Simulation summary

Formula & Symmetry & Method & Remark & ΔH$_{f}$ [eV/atom] \\
\hline
L12 PdCu$_{3}$ & - & DFT-r2SCAN & - & -0.10 \\
trigonal In$_{2}$Al$_{2}$AsSb$_{3}$ & P3m1 & vdW-DF3-opt1 & - & -0.17 \\
monoclinic Sn$_{3}$SSe$_{2}$ & C2/m & MS1 & doubtful: it includes the strain energy of another functional's geometry & -0.34 \\
tetragonal Sc$_{2}$ZrTiAu$_{8}$ & I4/mmm & DFT-HSE06 & - & -0.73 \\
tetragonal FeCo$_{2}$Pt & P4/mmm & optB88-vdW & - & -0.09 \\
monoclinic ZrSiC$_{2}$ & Cm & PET-OMAD-S (machine-learned potential) & - & -0.04 \\
CrNbC2 & Pmm2 & MACE-MPA-0 (machine-learned potential) & - & -0.02 \\
BaMgZnGa2 & I-4m2 & MACE-MPA-0 (machine-learned potential) & - & -0.33 \\
triclinic Cs$_{2}$K$_{2}$AgAuSb$_{2}$ & P-1 & r²SCAN+D3(BJ)-ATM & doubtful: it includes the strain energy of another functional's geometry & -0.56 \\
tetragonal ZnHg$_{4}$Se$_{4}$Te & I-4m2 & DFT (LDA) & - & -0.26 \\
cubic Sr$_{2}$RuAlO$_{6}$ & Fm-3m & MACE-MPA-0 (machine-learned potential) & not the ground state & -2.45 \\
rhombohedral Mg$_{3}$Y$_{2}$O$_{6}$ & R3m & GAM & doubtful: it includes the strain energy of another functional's geometry & -2.52 \\
rhombohedral Al$_{2}$B$_{3}$P$_{4}$As & R3m & PET-MAD-S 1.6 (machine-learned potential) & - & -0.28 \\
tetragonal Pb$_{5}$S$_{4}$Se & I4/mmm & r²SCAN+rVV10 & - & -0.72 \\
Zr3STe5 & P3m1 & vdW-DF3-opt2 & - & -1.04 \\
tetragonal Cs$_{4}$Li$_{4}$Te$_{3}$S & I4mm & r²SCAN+D3(BJ) & doubtful: it includes the strain energy of another functional's geometry & -1.30 \\